{"compound": "low-density non-crystalline InGaZnO4 (mass density 5.53 g/cm³)", "system": "O atom (bonded to 3 In and 1 Ga; to 2 In and 1 Ga without the defect; 2.46 Å from the defect) at an O vacancy (charge 0; the missing O was bonded to 1 In and 2 Ga; nearest metals Ga at 1.5 Å, In at 1.7 Å, Ga at 2.5 Å, Zn at 3.3 Å and In at 3.4 Å)", "method": "r²SCAN", "remark": "such values missed their lab check; a learned potential made the glass", "quadrupole coupling C_Q of ¹⁷O [MHz]": -2.22, "field-gradient asymmetry η": 0.24}